| Formula | Space group | System | Theory | Remark | Result |
|---|---|---|---|---|---|
| V_O near the interfaces of a HfO2/SiO2 bilayer on Si(001) | - | 2.3 Å into the amorphous SiO2 from interface 3, the second interface of SiO2 with HfO2, at a site bonded to 2 Si, Fermi level at the VBM of Si, against O2 molecules | DFT-r2SCAN | one site in one model; includes a wider rearrangement of the stack; not converged with the cell's size; not checked against measurements | formation energy (charge +2) 6.60 eV |
| monoclinic ZrO2 | P2_1/c | O vacancy defect adjacent to a Nb substitutional on Zr (Vac(O)–Nb(Zr)), charge -2, spin 1/2, on the O site with 4 Zr at a mean 2.21 Å, about C1 symmetry, nucleus: Zr with 6 O at 2.02 to 2.35 Å, 3.13 Å from the atom with the most spin | r²SCAN on HSE06 geometries | hardly checked against measurements for such a metal; the isotropic part is numerically unsure by about 3 MHz; the isotropic part lacks core polarization; in a test radical the isotropic part was over 25% off the all-electron value | isotropic ⁹¹Zr hyperfine coupling a 9.79 MHz |
| Al2Pt | Fm-3m | randomly placed Al atoms on Pt sites, 5.8 per 100 lattice sites, or 17% of the Pt sites | LDA on PBEsol geometries | - | density of states at the Fermi level 0.37 states/(eV atom) |
| N2O adsorbed on Ir(111) precovered with 1.9 hfac per nm² | - | 1.61 nm² cell, hfac: hexafluoroacetylacetonate | RPBE//rev-vdW-DF2 | the same calculation in rev-vdW-DF2 missed its lab check on clean surfaces | adsorption energy (negative if bound) 0.93 eV |
| an N vacancy with added F near the interface of Al2O3 on GaN(0001) | - | 0.9 Å into the GaN from interface 2, the N face, (000-1), of GaN against Al2O3 | TASK | one site in one model; a metastable level in HSE06; the same calculation in HSE06 missed its lab check | transition level above valence band of GaN (+2/+1) 3.02 eV; transition level above valence band of GaN (+1/0) 1.86 eV |
| glassy As2Se3 | - | one N2 molecule | r²SCAN+rVV10 | not checked against measurements; a learned potential made the glass; in some cells one of the path's saddles is unconfirmed, so the barrier may be too low, or a lower path may be missing, or the top is approximate, as no saddle converged, or what the saddle joins is unconfirmed, or the barrier is only a lower bound for its path | barrier to permeation (highest point of the easiest path through the glass, relative to the free gas, median over 5 cells) 0.95 eV; barrier to permeation with zero-point energy (highest point of the easiest path through the glass, relative to the free gas, median over 5 cells) 0.99 eV; barrier to diffusion (highest point of the easiest path through the glass, relative to the lowest site, median over 5 cells) 1.01 eV; barrier to diffusion with zero-point energy (highest point of the easiest path through the glass, relative to the lowest site, median over 5 cells) 1.01 eV |
| HfZrO4 | Pc | La on Zr's site next to Si on Hf's site, polar orthorhombic phase, Hf and Zr in alternate (001) planes, charge 0, spin 1/2, about C1 symmetry, nucleus: La with 8 O at 2.31 to 2.72 Å, part of the defect, 4.41 Å from the atom with the most spin | DFT-HSE06 | a lower, rearranged state exists; the isotropic part lacks core polarization | isotropic ¹³⁹La hyperfine coupling a -0.51 MHz; axial ¹³⁹La hyperfine coupling b (A∥ = a + 2b) 0.23 MHz |
| Mo | Im-3m | ordered alloy with Te on 1 of 16 Mo sites, neutral Mo15Te cell of symmetry Pm-3m, in tension along [100], other stresses relaxed | DFT-PBEsol | - | true tensile stress (at 1% tensile strain) 2.95 GPa; true tensile stress (at 2.5% tensile strain) 6.99 GPa; true tensile stress (at 5% tensile strain) 12.9 GPa; true tensile stress (at 7.5% tensile strain) 17.7 GPa; true tensile stress (at 10% tensile strain) 20.8 GPa; true tensile stress (at 12.5% tensile strain) 22.2 GPa |
| CoSi | P2_13 | B20 structure, in tension along [100], other stresses relaxed | DFT-r2SCAN | - | distance between the Co-Si neighbours that the load stretches most (at 27.5% tensile strain) 3.349 Å; distance between the Co-Si neighbours that the load stretches most (at 30% tensile strain) 3.596 Å |
| Ir(C2H4)(ads) → Ir(ads) + C2H4(ads) on IrAl(110), mixed Al/Ir termination, AlCl precoverage 5.9 nm⁻² | - | 1.02 nm² cell | RPBE//rev-vdW-DF2 | the layer rearranges into a higher form than its reference, and a lower one may exist; only an estimate, as no saddle converged | activation barrier from the adsorbed reactant 2.28 eV |
| a-InGaZnO (In:Ga:Zn = 1:2:1) | - | O atom (bonded to 3 In and 1 Zn; 3.42 Å from the defect) at an O vacancy (charge 0; the missing O was bonded to 1 In and 2 Zn; nearest metals Zn at 1.6 Å, In at 1.6 Å, Zn at 1.9 Å, Ga at 3.4 Å and Ga at 3.6 Å) | LAK on r²SCAN geometries | such values missed their lab check; a learned potential made the glass | quadrupole coupling C_Q of ¹⁷O -0.97 MHz |
| aqueous Hf(OH)F2-OHf(OH)3 + HF2⁻ reaction (Hf–O cleavage, HfO2 cluster model) | - | 3 further explicit waters, etchant at 1 mol/L, a path on which the metal first binds the new group | ωB97M-V/SMD//B3LYP-D4 | this method missed its lab check; includes the metal's uptake of water; the metal may hold too few waters; forms with a further bridge, which can be much lower, were left out | electronic energy of the reactant complex relative to the separated reactants -182.6 kJ/mol; electronic energy of the first transition state relative to the separated reactants (Hf-F forms and H transfer) -164.8 kJ/mol; electronic energy of the first intermediate relative to the separated reactants (with the bond whole and a new group other than water on the metal) -245.8 kJ/mol; electronic energy of the second transition state relative to the separated reactants (Hf-F forms and H transfer) -210.6 kJ/mol; electronic energy of the second intermediate relative to the separated reactants (with the bond whole and a new group other than water on the metal) -281.7 kJ/mol; electronic energy of the third transition state relative to the separated reactants (Hf-O breaks) -228.5 kJ/mol |
| CaF2 | Fm-3m | cleavage on the (100) plane, fluorite-type structure, with a stepped cut in a cell of 3.84 × 7.69 Å | PBEsol on rescaled r²SCAN geometries | not checked against measurements; may depend on the slab's thickness | relaxed work of separation (both faces together, for the lowest structure found in r2SCAN) 1.645 J/m² |
| 3C-SiC | F-43m | vacancy of C, net spin 0 μB at charge +2 and 1 μB at charge +1 | DD-r²SCAN + one-dimensional multiphonon theory with HSE06 coupling | from an extrapolated curve; other routes probably dominate; such values missed their lab check badly, and real capture can be far faster | direct multiphonon capture cross-section at 300 K (electron capture at charge +2) 1.3e-18 cm² |
| vacant N site near the interface of Si3N4 on both polar faces of GaN | - | 3.7 Å into the amorphous Si3N4 from interface 1, the Ga face, (0001), of GaN against Si3N4, at a site bonded to 3 Si | DFT-r2SCAN | one site in one model; shallow levels aren't counted; a nearby site is lower; a lower state of another sort isn't counted; the defect moves or rebonds away from this site; includes a wider rearrangement of the stack; probably a metastable form | stable charge with the Fermi level at the VBM of GaN 3 e |
| unsaturated bond on a Si atom bonded to three other Si atoms, close to the interface of HfO2 on Si(001) | - | 0.7 Å into the Si from interface 2, the lower (001) face of Si against HfO2, total charge 0, reaction: Si-H → H in one of that atom's back bonds | r²SCAN + transition-state theory with a kT/h prefactor | one path at one site in one model; the same calculation in HSE06 missed its lab check | log10 of the zero-point-corrected forward rate per second (at 125 °C) -2.3; log10 of the zero-point-corrected forward rate per second (at 400 °C) 4.2 |
| initially bare W(110), then modified (added O: 3.5 per nm²) | - | recoil ejection of W from the surface, kick along the outward normal to the W atom, which has 10 W-W and 1 W-O bonds to the surface and lies 1.15 Å below the highest atom, 0.85 nm² cell at 0 K | PBEsol on r²SCAN geometries | the same calculation in r2SCAN missed its lab check on differences between elements' cohesive energies; the free atom's calculated spin isn't the real one's | frozen-atom removal energy (to take neutral W far away with every atom frozen) 11.86 eV |
| α-cristobalite SiO2(101) with 4.9 single silanols per nm² | - | reaction O-Al(iBu)2* + H2O → O-Al(iBu)(OH)* + isobutane (co-reactant's ligand exchange; following O-H* + Al(iBu)3 → O-Al(iBu)2* + isobutane; the grafted Al is bonded to one O and one OH of the surface), 1.63 nm² cell | r²SCAN+rVV10 | not checked against measurements; includes a rearrangement of the surface | adsorption energy before reaction (negative if bound) -0.97 eV |
| SiO2 on the polar planes of SiC (4H polytype) | - | C atom (bonded to 4 Si at 1.83 to 2.18 Å; 3.1 Å from the defect's centre; 1.3 Å into the 4H-SiC from the interface at the Si face (0001) of 4H-SiC) at a C vacancy (charge -2; 3.8 Å into the 4H-SiC from the interface at the Si face (0001) of 4H-SiC) in a stack | PBEsol ΔSCF on HSE06 geometries | atoms' shifts narrowly missed their lab check; one small model of the interface | core-level C 1s binding-energy shift (relative to the mean line inside the 4H-SiC without the defect) -1.16 eV; initial-state part of the C 1s shift (relative to the mean line inside the 4H-SiC without the defect) -1.01 eV; final-state (screening) part of the C 1s shift (relative to the mean line inside the 4H-SiC without the defect) -0.15 eV |
| amorphous oxide of In and Ga in the atomic ratio 3:1 | - | O atom (bonded to 3 In at 2.04 to 2.14 Å), defect-free, quenched sample 6 | r²SCAN with semicore states | such values missed their lab check; a learned potential made the glass | quadrupole coupling C_Q of ¹⁷O 4.97 MHz |
| interstitial-type H defect near the boundary of non-crystalline ZrO2 on non-crystalline Al2O3 | - | 1.4 Å into the amorphous Al2O3 from interface 2, bonded to 1 O at charge +1, bonded to 1 Zr at charge -1 | DFT-r2SCAN | one site in one model; a metastable level in HSE06; the H stays a proton, with its electrons on the stack's own atoms; the same calculation in HSE06 missed its lab check | transition level above valence band of amorphous ZrO2 (0/-1) 2.52 eV |
| α-Al2O3 | R-3c | C on O's site next to Si on Al's site, charge 0, spin 1/2, about C1 symmetry, nucleus: Al with 5 O at 1.87 to 2.05 Å and 1 C at 2.04 Å, 2.04 Å from the atom with the most spin | DD-PBE0 on HSE06 geometries | the isotropic part lacks core polarization | isotropic ²⁷Al hyperfine coupling a 66.7 MHz; axial ²⁷Al hyperfine coupling b (A∥ = a + 2b) 7.41 MHz |
| amorphous In-Ga-Zn oxide (In:Ga:Zn = 2:1:1) | - | O atom (bonded to 3 In and 1 Zn; 3.25 Å from the defect) at an O vacancy (charge 0; the missing O was bonded to 2 In, 1 Ga and 1 Zn; nearest metals Ga at 2.2 Å, Zn at 2.2 Å, In at 2.3 Å, In at 2.6 Å and In at 3.0 Å) | DFT-r2SCAN | such values missed their lab check; a learned potential made the glass; includes a lasting rearrangement of the glass | quadrupole coupling C_Q of ¹⁷O 1.81 MHz; field-gradient asymmetry η 0.43 |
| O vacancy plus H close to the interface between amorphous Al2O3 and β-phase Ga2O3(-201) | - | 6.0 Å into the β-Ga2O3 from interface 1 | HISS | one site in one model; a metastable level in HSE06; the passivant doesn't stay bonded at the defect; the same calculation in HSE06 missed its lab check | transition level above valence band of β-Ga2O3 (+2/+1) 1.91 eV |
| reactant complex of the gas-phase reaction CoCp2 + Si(OH)3(Si(OH)3) → Co(Si(OH)3)Cp + Si(OH)3(cyclo[CHCHCHCHCH]) | - | doublet; second reactant: a molecular model of an oxygen vacancy, which is an Si-Si bond; surface modeled: silica | ωB97X-D3(BJ) | - | entropy at 298 K and 1 bar relative to the separated reactants -177.4 J/(mol K); total Hirshfeld charge on the first reactant's atoms 0.08 e; net spin population on the first reactant's atoms 1.00 |
| a single Co adatom at an A step (with a square microfacet) of Au(111) | - | - | transition-state theory on r²SCAN+rVV10 | this method missed its lab check on barriers; the prefactor is assumed, and may be tenfold off; only a scale, as the barrier is under 3 kT | rate per path of descending the step by exchange (100 °C) 1.4e+11 s⁻¹; rate per path of descending the step by exchange (250 °C) 2.9e+11 s⁻¹; rate per path of descending the step by exchange (400 °C) 4.2e+11 s⁻¹ |
| gaseous MoO2HCl | - | name: chlorohydridodioxomolybdenum | binary-encounter-Bethe (BEB) theory on G0W0 levels//ωB97X-D3(BJ) | not checked against measurements | total electron-impact ionization cross section at 200 eV 8.81 Å²; total electron-impact ionization cross section at 500 eV 5.37 Å²; total electron-impact ionization cross section at 1000 eV 3.30 Å² |
| germanium (100)-(2×1) surface with one OH group and one hydrogen atom per dimer and the groups lined up on one side of the row | - | band of the Hf-N stretch of N bonded to two C and Hf (mixed with the N-C stretch of CH2 bonded to C and N; the 2nd highest in wavenumber of 3 such; one mode per cell) at the reacting site after the step O-H* + Hf(NEtMe)4 → O-Hf(NEtMe)3* + HNEtMe, 1.3 nm² cell | r²SCAN+rVV10 | the product may have lower forms | mean length of the stretching bonds 2.048 Å; Cartesian force constant between the bond's two atoms (along the bond) 16.9 eV/Å²; share of the named motion in the band 30 % |
| zincite (ZnO) | - | N substitutional on O adjacent to an Ag substitutional on Zn (N(O)–Ag(Zn)), charge 0, spin 1, about C1 symmetry, nucleus: N with 3 Zn at 1.97 to 2.08 Å and 1 Ag at 2.02 Å, part of the defect and with the most spin | DD-PBE0 on HSE06 geometries | the ground state is unsure | isotropic ¹⁴N hyperfine coupling a 15.9 MHz; axial ¹⁴N hyperfine coupling b (A∥ = a + 2b) -12.9 MHz; quadrupole coupling eQVzz/h of ¹⁴N -4.51 MHz; net spin on the atom (in its Voronoi cell) 1.024 electrons |
| reactant complex of the gas-phase abstraction TaH3Cp2 + O → TaH2Cp2 + OH | - | triplet | PW6B95-D3(BJ)//ωB97X-D3(BJ) | not checked against measurements; strong spin-orbit coupling is left out | enthalpy at 298 K relative to the separated reactants -48.2 kJ/mol |
| initially clean Rh(111) after adsorption of 12.1 I atoms per nm² | - | reaction I(g) → I(surface), 0.75 nm² cell | rev-vdW-DF2//r²SCAN+rVV10 | r2SCAN+rVV10 missed its lab check; a rebuilt layer, which a real surface needn't reach; r2SCAN+rVV10's magnetism here may be an artefact | mean reaction energy (from zero up to this coverage) -2.21 eV |
| reaction SiH3N(CH3)2* → N(CH3)2* + SiH3* on Si-terminated IrSi(011) (axes b < a < c) precovered with 7.6 Cl per nm² | - | 1.57 nm² cell | harmonic transition-state theory on rev-vdW-DF2 | this method missed its lab check on clean surfaces' barriers; it may split as it lands; the layer rearranges into a higher form than its reference, and a lower one may exist; may be too fast, as any rise to the separated fragments isn't counted | log10 of the forward rate constant in s⁻¹ (200 °C) -10.2; log10 of the forward rate constant in s⁻¹ (300 °C) -6.7; log10 of the forward rate constant in s⁻¹ (400 °C) -4.2 |